Calculated properties

InAl7N8 (Cm), Li-for-Al substitution (Li_{Al}), an ordered alloy, on the 2a site with 4 N neighbours at a mean 1.91 Å; DD-RSH-CAM (remark: a lower state may be missing; a further charge may be stable); most positive stable charge 4 e; lowest stable charge state -2 e
the gas-phase ligand exchange SiH(N(CH3)2)3 + GeH4 → SiH2(N(CH3)2)2 + GeH3N(CH3)2; PBE0-D3(BJ)//ωB97X-D3(BJ) (remark: not checked against measurements); heat of reaction ΔH at 298 K 72.7 kJ mol⁻¹
interstitial H in non-crystalline In-Zn oxide of metal ratio In:Zn = 2:1, 168-atom sample no. 4; r2SCAN + transition-state theory (remark: a learned potential made the glass; the activation energy is too high, to judge by measurements); base-10 logarithm of the defect diffusivity in cm²/s at 100 °C in the +1 charge state -18.4; base-10 logarithm of the defect diffusivity in cm²/s at 200 °C in the +1 charge state -14.9; base-10 logarithm of the defect diffusivity in cm²/s at 300 °C in the +1 charge state -12.6; base-10 logarithm of the defect diffusivity in cm²/s at 400 °C in the +1 charge state -11.0
monoclinic ZrO2 (P21/c), Ti on Zr's site next to a vacancy of O, charge 0, spin 1, on the O site with 3 Zr at a mean 2.09 Å, about C1 symmetry, nucleus: Ti with 6 O at 2.04 to 2.28 Å, part of the defect and with the most spin; DD-PBE0 on HSE06 geometries (remark: transition-metal guests' couplings missed their lab check; the orbital term is left out, and may be large); ⁴⁷Ti anisotropic hyperfine coupling b (A∥ = a + 2b) 8.41 MHz
individual aluminum atom adsorbed on the (111) surface of silver under an equibiaxial compressive strain of 3%; GGA-PBEsol (remark: the same calculation in r2SCAN+rVV10 missed its lab check on metal adatoms); adsorption energy referenced to the isolated gas-phase atom (negative if bound) -2.779 eV
O-deficient site (V_O) with added N close to the a-Al2O3/a-InGaZnO4 interface, 2.4 Å into the amorphous InGaZnO4 from interface 1; TASK (remark: one site in one model; includes a wider rearrangement of the stack; the same calculation in HSE06 missed its lab check); +5/-1 CTL referenced to the VBM of amorphous InGaZnO4 1.13 eV
low-density a-InGaZnO4 (ρ = 5.53 g/cm³), In atom (bonded to 5 O; 3.87 Å from the defect) at an O vacancy with one H 2.2 Å away (charge -1; as H on metal; the missing O was bonded to 2 In and 1 Ga; the metals nearest to the vacant site are In at 1.4 Å, In at 1.9 Å, Ga at 2.9 Å, Zn at 3.0 Å and Ga at 3.1 Å); r²SCAN (remark: not checked against measurements; a learned potential made the glass; it may ionize in a larger cell; metals trap two of the electrons, and in HSE06 such forms are almost never as stable as charge +1; without the cell's charged background, about 0.2 eV higher per unit of positive charge; with the core hole its sign may differ); initial-state indium 1s core-electron binding energy minus its mean value in the film without defects -0.08 eV; In 1s BE shift (initial state only, same atom, defective minus pristine) -0.06 eV
gaseous AlCl3(CO), name: carbonyltrichloroaluminium; G0W0@ωB97X-D3(BJ)//ωB97X-D3(BJ) (remark: not checked against measurements); ionization energy of occupied level 2, counted from the highest, degenerate levels grouped 12.3 eV; ionization energy of occupied level 3, counted from the highest, degenerate levels grouped 13.7 eV; ionization energy of occupied level 4, counted from the highest, degenerate levels grouped 14.9 eV; ionization energy of occupied level 5, counted from the highest, degenerate levels grouped 18.0 eV; ionization energy of occupied level 6, counted from the highest, degenerate levels grouped 18.8 eV; ionization energy of occupied level 7, counted from the highest, degenerate levels grouped 21.6 eV